DFT results

HSE06 gives c-silicon(001) (H-passivated thin film, t = 4.1 Å) an ionization energy of 6.18 eV.

PBE+D3 gives a sheet of In2SeS (R3m) (3 layers) (remark: doubtful) an ionization energy of 5.96 eV.